Simulation summary

bimolecular gas-phase exchange B(CH3)3 + SiCl(CH3)3 → BCl(CH3)2 + Si(CH3)4 by transition-state theory with Eckart tunneling on r2SCAN-D4//ωB97X-D3(BJ) (remark: not checked against measurements) -> log10 of the rate constant in cm³ molecule⁻¹ s⁻¹ (100 °C, high-pressure limit) -41.4, log10 of the rate constant in cm³ molecule⁻¹ s⁻¹ (200 °C, high-pressure limit) -36.0, log10 of the rate constant in cm³ molecule⁻¹ s⁻¹ (300 °C, high-pressure limit) -32.4, log10 of the rate constant in cm³ molecule⁻¹ s⁻¹ (400 °C, high-pressure limit) -29.8
Ti2CN (I41/amd), vacancy-mediated Mg diffusion on the Ti sublattice, an ordered alloy by r2SCAN -> Bader charge of Mg (at the transition state) 1.69 e, magnetic moment of Mg (at the transition state) 0 μB, relaxation volume (at the transition state) 5.8 Å³, shortest Mg-N distance (at the transition state) 2.07 Å, shortest Mg-C distance (at the transition state) 2.11 Å, shortest Mg-Ti distance (at the transition state) 2.48 Å
amorphous oxide of In and Zn in the atomic ratio 2:1, In atom (bonded to 5 O; 3.96 Å from the defect) at an O vacancy holding two H (charge +2; as one H on metal and a hydroxyl; the missing O was bonded to 4 In; nearest metals In at 1.9 Å, In at 2.4 Å, In at 2.5 Å, In at 2.9 Å and Zn at 3.5 Å) by r2SCAN (remark: not checked against measurements; a learned potential made the glass; without the cell's charged background, about 0.2 eV higher per unit of positive charge; with the core hole its sign may differ) -> initial-state In 1s binding-energy shift (relative to its element's mean in the defect-free film) 0.00 eV, initial-state In 1s binding-energy shift (relative to the same atom without the defect) 0.04 eV
AlN (aluminum nitride), substitutional B impurity at the Al site next to a substitutional Hf impurity at the Al site, in its lowest form at each charge by DD-r2SCAN (remark: not checked against measurements) -> transition level above valence band (+1/0) 5.19 eV, pressure coefficient of the transition level's height above the valence band (+1/0) 6 meV/GPa, pressure coefficient of the transition level's depth below the conduction band (+1/0) 38 meV/GPa
N on Si's site with added H near the interface of nitrided SiO2 on Si(001), 2.6 Å into the Si from interface 1 by HISS (remark: one site in one model; includes a wider rearrangement of the stack; the passivant doesn't stay bonded at the defect; not checked against measurements) -> passivation reaction energy (negative if exothermic) exchanging atoms with H2 molecules (Fermi level at mid-gap of Si) -1.67 eV
MoO2(acac)2* → MoO(acac)2* + O* step on the (321) facet of Mo with a preadsorbed Si layer of 5.4 per nm², 1.67 nm² cell, acac: acetylacetonate by r2SCAN+rVV10//rev-vdW-DF2 (remark: the same calculation in rev-vdW-DF2 missed its lab check on clean surfaces' barriers; the clean surface was searched harder than the layer; it binds differently on the clean surface) -> energy of the transition state less that on the clean surface, both relative to the gas 2.92 eV
monoclinic zirconia (P21/c), substitutional Cl impurity at the O site next to a substitutional La impurity at the Zr site, charge +1, spin 1/2, on the O site with 3 Zr at a mean 2.09 Å, about C1 symmetry, nucleus: Zr with 6 O at 2.04 to 2.23 Å and 1 Cl at 2.60 Å, 4.94 Å from the atom with the most spin by DD-PBE0 on HSE06 geometries (remark: this charge is never the stable one; the isotropic part lacks core polarization) -> axial ⁹¹Zr hyperfine coupling b (A∥ = a + 2b) -3.54 MHz
amorphous oxide of In and Ga in the atomic ratio 1:5, Ga atom (with a share of the trapped electrons; neighbours O at 1.92, 1.92 and 1.97 Å; nearest metal Ga at 2.50 Å; 1.87 Å from the defect) at an O vacancy (charge 0; the missing O was bonded to 4 Ga; nearest metals Ga at 1.9 Å, Ga at 1.9 Å, Ga at 2.4 Å, Ga at 2.8 Å and Ga at 3.1 Å) by HSE06 on r2SCAN geometries (remark: such values missed their lab check; a learned potential made the glass; includes a lasting rearrangement of the glass) -> quadrupole coupling C_Q of ⁷¹Ga -28.3 MHz, field-gradient asymmetry η 0.75
bare Ru(0001), O atom (bonded to P, and to Ru of the surface) of intact adsorbed BuPO3H2, coverage 0.63 per nm² by RPBE ΔSCF on r2SCAN+rVV10 geometries (remark: not checked against measurements) -> core-level O 1s binding-energy shift (relative to O bonded to P in gaseous BuPO3H2, after adding the adsorbate-free surface's work function) -0.39 eV
gaseous VEt3(OH), name: triethyl(hydroxo)vanadium by r2SCAN-D4//ωB97X-D3(BJ) (remark: not checked against measurements) -> vertical ionization energy 6.78 eV, adiabatic ionization energy 6.47 eV, vertical electron affinity 0.56 eV, adiabatic electron affinity 1.06 eV, anion vertical detachment energy 1.44 eV
a-InGaZnO4 functionalized with OH at 6.9 groups/nm², N atom (in C4H13HfN2O; bonded to 2 C and Hf) of the adsorbed product of the step O-Hf(NMe2)3* + H2O → O-Hf(NMe2)2(OH)* + HNMe2 (earlier: Hf(NMe2)4 binds at O-H and loses NMe2 as HNMe2), coverage 0.86 per nm² by r2SCAN on r2SCAN+rVV10 geometries (remark: one small patch, and a learned potential made the glass; the surface is metastable, as it has a lower form; the product may have lower forms) -> Bader charge of N (ground state) -1.29 e, Bader charge of N (with the core hole, counting its charge) -1.21 e, adsorbate's gain of Bader electrons with the core hole (which overstates the charge transfer) 0.19
a shorted capacitor of polar (Pca21) Hf0.5Zr0.5O2 (001) between N-ended TiN(111) electrodes, 4 cation planes thick, ordered alloy, rock-salt TiN strained to fit the film, abrupt single-domain model, polarization counted from cubic fluorite, polarity named as it started, at the interface that the polarization points toward by r2SCAN+rVV10 (remark: not checked against measurements; the film didn't stay uniform, so its phase and any polarization are only the starting ones; an electrode reconstructed; the film reconstructed here) -> distance from the film's outermost cations to the electrode's first plane 2.07 Å, buckling of the electrode's first plane 0.13 Å, Bader charge of the nearer half of the electrode -3.83 e/nm², mean Bader charge of the film's outermost O -1.26 e, greatest height of the film's O beyond its outermost cations 0.45 Å